| formula | case | theory | remark | result |
|---|---|---|---|---|
| SiO2(100) [I-42d]/BaSnF6(01-12) | - | r2SCAN+rVV10 with HSE06 band edges | - | valence-band offset (SiO2 minus BaSnF6) 0.88 eV; conduction-band offset (SiO2 minus BaSnF6) 0.95 eV |
| a-YO0.91N0.39/InP stack | - | dielectric-dependent PBE0 | a learned potential made the glass; this method failed its lab check | calculated Eg,ins 3.440 eV |
| hexagonal MoTe2(0001) on a WS2(0001) substrate | - | r2SCAN+rVV10 | - | ideal work of separation 0.30 J m⁻²; minimum interfacial distance 3.67 Å; interfacial dipole shift -0.06 eV |
| amorphous Ga0.8Si0.2O1.6 on 4H-SiC | - | dielectric-dependent PBE0 | a learned potential made the glass | calculated Eg,ins 5.642 eV |
| Si3Ge(110) [diamond structure (100)] on a ZnGeAs2(100) substrate, coincidence cell 3 | - | r2SCAN+rVV10 | - | minimum distance across the interface 2.33 Å |
| La2Sn2O7(100) on a tetragonal ZrO2(001) substrate | - | r2SCAN+rVV10 | - | ideal work of separation 1.85 J m⁻²; minimum interfacial distance 2.14 Å; interfacial dipole shift -0.84 eV |
| Pm-3m TiIr3(100) on I41/a BaWO4(001) | - | r2SCAN+rVV10 with HSE06 band edges | this method failed a lab check: a barrier's change between two metals on one substrate | n-type barrier height 2.14 eV; p-type barrier height 4.08 eV |
| I4/mmm Dy2O2Te(101) on Fd-3m Si(111) | - | r2SCAN+rVV10 | - | minimum interfacial distance 1.72 Å |
| interface between PbRh and a-Al2O3 | - | r2SCAN with HSE06 band edges | a learned potential made the glass; doubtful | p-type barrier height 4.133 eV |
| Hf2Pd/SiGe(100) Schottky contact | - | r2SCAN with HSE06 band edges | this method failed its lab check | n-type barrier height 0.46 eV; p-type barrier height 0.57 eV |
| TiCr2/SiGe(100) Schottky contact | - | r2SCAN with HSE06 band edges | this method failed its lab check | n-type barrier height 0.63 eV; p-type barrier height 0.40 eV |
| interface between crystalline Ti3WC4 and a-Al2O3, interfacial oxygen 4.5 nm⁻² | - | DFT-r2SCAN | a learned potential made the glass | vacuum work function of the separated metal slab 4.850 eV |
| monolayer BiOBr on Pt(100) | - | r2SCAN+rVV10 with HSE06 band edges | this method failed a lab check: a barrier's change between two contacts, against spectra | p-type barrier height 3.276 eV |
| P-6m2 LiPd(10-10) on Ia-3 Ho2O3(110) | - | r2SCAN+rVV10 with HSE06 band edges | this method failed a lab check: a barrier's change between two metals on one substrate; 4f levels left out | n-type barrier height 2.02 eV; p-type barrier height 3.51 eV |
| Rb2HgO2(001) on a BaMoO4(001) substrate | - | r2SCAN+rVV10 | - | ideal work of separation 0.45 J m⁻²; minimum interfacial distance 2.81 Å; interfacial dipole shift -2.24 eV |
| Fm-3m ThP(100) on Fm-3m Al(100) | - | r2SCAN+rVV10 | - | ideal work of separation 1.46 J m⁻²; minimum interfacial distance 2.43 Å; contact potential difference -1.42 eV |
| a-Hf0.7Si0.3O2/GaN stack | - | dielectric-dependent PBE0 | a learned potential made the glass | calculated Eg,ins 6.902 eV |
| Fm-3m InTe(111) on Pnma MgB4(100) | - | r2SCAN+rVV10 with HSE06 band edges | this method failed a lab check: a barrier's change between two metals on one substrate | n-type barrier height 1.34 eV; p-type barrier height -0.67 eV |
| Ni3C(10-14) on a Ni2In3(01-11) substrate | - | r2SCAN+rVV10 | - | ideal work of separation 3.18 J m⁻²; minimum interfacial distance 2.31 Å; contact potential difference 0.09 eV |
| Imm2 Cu2GeTe3(121) on Fd-3m ZrW2(111) | - | r2SCAN+rVV10 | - | minimum interfacial distance 2.57 Å |
| Pnma YFeO3(001) on F-43m AlP(110) | - | r2SCAN+rVV10 with HSE06 band edges | - | valence-band offset (YFeO3 minus AlP) -1.90 eV; conduction-band offset (YFeO3 minus AlP) -0.53 eV |
| substitutional S on the Ge site at the TiGe2(010)/Ge(001) interface | impurity sheet density 1.24×10¹⁴ cm⁻² | DFT-HSE06 | the contact is strongly strained; an idealized interface; the same calculation in r2SCAN failed its lab check | energy of the substitutional solute deep inside the Ge region, relative to the primary interface site 3.28 eV; ΔE (substituting for Ge in Ge atomic layer 3, relative to the main interface site) 1.96 eV; energy of the Ge-site substitutional defect in the first atomic layer on the TiGe2 side, relative to the primary interface site 0.00 eV; ΔE (substituting for Ge in bulk TiGe2, relative to the main interface site) 1.29 eV |
| Pbam PbZrO3(001), distorted by relaxation, on P-6m2 WN(10-12) | - | r2SCAN+rVV10 | it rests on a soft mode; an idealized interface; this method failed its lab check | relaxed-ion inverse interface capacitance 0.2 m²/F; relaxed-ion EOT penalty 0.1 Å |
| AgTaO3/K0.5Na0.5NbO3 on SrTiO3(001) | - | a dielectric-dependent hybrid + SOC | this method failed a lab check: barrier for electrons | conduction-band offset (K0.5Na0.5NbO3 minus AgTaO3) -0.739 eV |
| Zn0.6875Cd0.3125Se/ZnS0.0625Se0.4375Te0.5 on MgS0.4375Se0.5625(001) | - | HSE06 + SOC | - | conduction-band offset (ZnS0.0625Se0.4375Te0.5 minus Zn0.6875Cd0.3125Se) 0.631 eV; valence-band offset (Zn0.6875Cd0.3125Se minus ZnS0.0625Se0.4375Te0.5) -0.562 eV; calculated band gap of Zn0.6875Cd0.3125Se 1.899 eV; calculated band gap of ZnS0.0625Se0.4375Te0.5 1.968 eV |
| IrSn/AlGaSb2(110) Schottky contact | - | r2SCAN with HSE06 band edges | this method failed its lab check | n-type barrier height 0.45 eV; p-type barrier height 0.40 eV |
| CaZnF4(001)/TlAlF4(001) | - | r2SCAN+rVV10 with HSE06 band edges | - | valence-band offset (CaZnF4 minus TlAlF4) -3.26 eV; conduction-band offset (CaZnF4 minus TlAlF4) -0.70 eV |
| Ce(111) bonded to Pb-terminated PbTiO3(100) | - | r2SCAN+rVV10 | - | film–substrate separation 2.58 Å |
| AgYTe2(001) on a Bi4Ge3O12(100) substrate | - | r2SCAN+rVV10 | - | ideal work of separation 1.19 J m⁻²; minimum interfacial distance 2.06 Å; interfacial dipole shift -0.58 eV |
| AgInS2(101)/CuInSe2(101) | - | r2SCAN+rVV10 with HSE06 band edges | not checked against measurements | valence-band offset (AgInS2 minus CuInSe2) -0.62 eV; conduction-band offset (AgInS2 minus CuInSe2) 0.09 eV |
| CrSb(0001) on a Ni(111) substrate | - | r2SCAN+rVV10 | - | ideal work of separation 2.69 J m⁻²; minimum interfacial distance 2.41 Å; contact potential difference -1.66 eV |
| KAuO2(010) on a CaNb2O4(100) substrate | - | r2SCAN+rVV10 | - | ideal work of separation 1.68 J m⁻²; minimum interfacial distance 2.00 Å; interfacial dipole shift -1.90 eV |